| Compound | Space group | Case | Theory | Result |
|---|---|---|---|---|
| NaDy₂NbO₆ | P2₁/c | - | r²SCAN+rVV10 | volume per atom 12.4 Å3/atom |
| Cu₂MgO₄ | P2/c | - | r2SCAN | volumetric mass density 4.70 g/cm³; signed distance to the hull of all other phases (positive above) 82 meV atom⁻¹; cohesion energy 4.20 eV/atom |
| Rb₄O | Cmmm | spin-orbit: if heavy | r2SCAN | smallest principal value of the phonon-limited resistivity tensor at room temperature 9.27 μΩ cm; electrical resistivity anisotropy ratio (max/min) 3.33; phonon-limited resistivity at 77 K from the Ziman formula (r2SCAN, including any spin-orbit correction) 3.60 μΩ cm; phonon-limited TCR at room temperature (r2SCAN, including any SOC correction) 0.346 % per K; r2SCAN Drude scattering time τ of electrons at room temperature, including any SOC correction 43.2 fs; unscreened free-carrier plasma energy (r2SCAN meta-GGA, any SOC correction included) 2.60 eV |
| Cu3Ge | P63cm | - | r2SCAN | volumetric mass density 8.48 g/cm³; signed distance to the hull of all other phases (positive above) 38 meV atom⁻¹; cohesion energy 3.85 eV/atom; density of states at the Fermi level 0.23 per eV per atom |
| Al(CO₃)F | P6̄ | - | r²SCAN+rVV10 | enthalpy of formation -2.46 eV/atom |
| LiMoO₂ | P1̄ | temperature: 900, bands: hse06, carriers: electrons, doping: 19 | phonons at Γ and the response to a field (r²SCAN) | static dielectric constant used in AMSET 19.9; effective polar optical phonon energy ħω_po 62 meV |
| Ti6PbTe | Pm-3 | - | r²SCAN+rVV10 | volumetric mass density 7.17 g/cm³; signed distance to the hull of all other phases (positive above) 27 meV atom⁻¹; cohesion energy 4.65 eV/atom; density of states at the Fermi level 0.70 per eV per atom |
| manganese carbodiimide | R3̄m | - | r2SCAN | magnetization M 0.00 Bohr magnetons per atom |
| SrBeSbF | P4/nmm | - | r2SCAN | magnetization M 0.00 Bohr magnetons per atom |
| Te₂Se | P2/c | temperature: 300, bands: hse06, carriers: holes, doping: 19 | r²SCAN's bands fitted to HSE06's (with spin-orbit coupling) | electronic band gap used (HSE06 hybrid functional, spin-orbit effects included) 1.18 eV |
| SnGe | R-3m | (01-18) surface | r2SCAN | surface energy 0.89 J m-2 |
| CsRh₂P₂ | I4/mmm | - | r2SCAN | volume per atom 22.3 Å3/atom |